We ran r²SCAN+rVV10 on α-cesium chloride (Pm-3m, No. 221) and found that its lowest zone-centre optical mode frequency is 107 cm⁻¹ and its wavenumber of the highest vibrational mode at the Brillouin zone center with TO–LO splitting is 166 cm⁻¹.

When BaNi2Sb2 (I4/mmm, No. 139) is calculated with r²SCAN+rVV10, the formation enthalpy is -0.59 eV per atom.